According to r2SCAN meta-GGA, Ti2VN3 (Pnma) has an enthalpy of formation of -1.74 eV atom⁻¹.